crystal, space group, system, functional, remark, result, experiment
Zn₅S₂SeTe₂, C222, -, LDA, -, conduction-band effective mass 0.11 mₑ, -
ordered Cd₀.₅Zn₀.₅Cl₂, -, atomically thin sheet, r²SCAN, -, calculated minimum direct band gap 4.728 eV, -
Zn3BiPAs2, P-6m2, -, MACE-MPA-0 (machine-learned potential), -, lowest optical-branch frequency at the BZ center (negative for an imaginary mode) -44.92 cm⁻¹, -
LaIr₃GeSi, P6/mmm, -, PET-OMat-S (machine-learned potential), -, ΔHf -0.81 eV atom⁻¹, -
V₂IrNiSi₂ (vanadium iridium nickel silicide), R3m, using the V₂CoNiSi₂ cell parameters, PBE, -, N(E) within ~0.2 eV of EF 0.755 states/eV per atom; spin polarisation near the Fermi level 72.67 %; maximum site-projected spin moment 0.741 μ_B, -
β-trisilicon tetranitride, -, +2.4% uniaxial strain parallel to [1-100], PBEsol, -, conduction-band effective mass 0.49 mₑ, "Si3N4 (amorphous): electron mass = 0.5 m_e (film, approximate value)"
ordered MoS₁.₅Se₀.₅, -, "atomically thin sheet, under an in-plane biaxial strain of -1%", MS2, doubtful, ionization potential 5.64 eV, -
PdNi₃Si₄ (palladium nickel silicide), Pm, -, PBEsol, -, V/N 12.5 Å³/atom, -
Pd2AgLi, Fm-3m, -, PBEsol, without LO-TO splitting, top zone-centre optical mode 337 cm⁻¹, -
Sn3Bi2, Pn-3m, at 0.5 GPa, PET-MAD-S 1.6 (machine-learned potential), -, V/N 37.8 Å³/atom, -
TaNb₂W₃C₅ (tantalum niobium tungsten carbide), Cm, ε_biax = -1% in the (010) plane, PBE, -, N(E) within ~0.4 eV of EF 0.388 states/eV per atom, -
hcp Sc, P63/mmc, +0.75% biaxial strain in the (10-10) plane, MACE-MPA-0 (machine-learned potential), -, lowest optical-branch frequency at the BZ center (negative for an imaginary mode) 133.7 cm⁻¹, -